AgRh2Te4 (Fd-3m) was studied in r²SCAN+rVV10, where its shortest Rh–Te distance equals 2.65 Å and its shortest Ag–Te distance equals 2.72 Å.
Zr2ZnGa3 (R-3m) was studied in r²SCAN, where its shortest Zn–Ga distance equals 2.60 Å and its shortest Zr–Ga distance equals 3.04 Å.